DFT results

hydroxylated rutile SnO2(110), with 4.7 terminal OH and 4.7 bridging OH per nm², reaction O-H* + ZnEt2 → O-ZnEt* + C2H6 (first ligand exchange), 1.29 nm² cell / RPBE//r2SCAN+rVV10 (remark: r2SCAN+rVV10 missed its lab check on barriers; sensitive to the slab's thickness; the path was followed in a higher electronic state) / apparent activation energy (TS relative to the separated reactants) 0.88 eV / reverse barrier from the adsorbed products 1.56 eV